DFT results

HfTi2VO8, (001)-oriented film, ≈10-Å-thick layer with the outermost O substituted by S, indices in the ordered crystal's lattice basis by PBEsol => work function Φ 5.78 eV
Hf2ZrTaSe8 (Pm), nanosheet, 1L by vdW-DF-cx => work function Φ 5.11 eV